Q: What does r²SCAN give for the (110) surface of Ag5Ga4 intermetallic [No. 139] (21.0 Å film)?
A: The avg. NN distance rNN is 2.794 Å, the slab thickness d between the centres of the outermost atoms is 19.29 Å and the minimum distance between any two atoms is 2.760 Å.

Q: What does HSE give for CHf2N4(11-20) surface [No. 164] (7.0 Å film)?
A: The avg. NN distance rNN is 1.687 Å, the slab thickness d between the centres of the outermost atoms is 5.864 Å and the minimum distance between any two atoms is 1.221 Å.

Task: estimate the GGA-PBEsol result for a (100) film of BaPt2Ga2 (about 9 Å thick, with In for the outermost Ga).
Answer: avg. NN distance rNN 2.644 Å, thickness t measured between outermost atomic centres 7.584 Å and first-neighbor distance from a substitutional site to the film's host atoms 2.667 Å

Q: What does GGA-PBEsol give for the (110) surface of Ta3Mo2Fe intermetallic [No. 123] (8.9 Å film)?
A: The avg. NN distance rNN is 2.614 Å, the slab thickness d between the centres of the outermost atoms is 6.692 Å and the minimum distance between any two atoms is 2.447 Å.